{"formula": "Au3Cu5", "sg": "Cmmm", "case": "-2.4% biaxial strain in the (001) plane", "xc": "GGA-PBEsol", "lowest optical phonon at the zone centre (negative if imaginary) [cm⁻¹]": 54.61}
{"formula": "Rb2GeClBr3", "sg": "Immm", "xc": "MACE-MPA-0 (machine-learned potential)", "lowest optical phonon at the zone centre (negative if imaginary) [cm⁻¹]": -124.2}
{"formula": "Nb5Ga", "sg": "P2/m", "case": "+0.75% uniaxial strain along [100]", "xc": "MACE-MPA-0 (machine-learned potential)", "lowest optical phonon at the zone centre (negative if imaginary) [cm⁻¹]": 87.50}
{"formula": "TiWInC", "sg": "P63mc", "xc": "PET-OMat-S (machine-learned potential)", "lowest optical phonon at the zone centre (negative if imaginary) [cm⁻¹]": 58.15}
{"formula": "NaBVO4", "sg": "I-4", "xc": "HISS", "lowest optical phonon at the zone centre (negative if imaginary) [cm⁻¹]": 133.7}
{"formula": "TiSO", "sg": "P21212", "xc": "r2SCAN+rVV10", "lowest optical phonon at the zone centre (negative if imaginary) [cm⁻¹]": 78.11}
{"formula": "MnGaAl2", "sg": "I4/mmm", "xc": "GGA-PBEsol", "lowest optical phonon at the zone centre (negative if imaginary) [cm⁻¹]": 174.9}
{"formula": "YLaAgCu", "sg": "F-43m", "xc": "GGA-PBEsol", "lowest optical phonon at the zone centre (negative if imaginary) [cm⁻¹]": 60.50}